DFT results

Within CCSD(T) with measured sublimation enthalpies, the reaction 3 MoO2Cl2(g) + 4 H2(g) → Mo(s) + 2 MoOCl3(g) + 4 H2O(g) is found to have a heat of reaction at 298 K (ΔH) of -0.65 eV.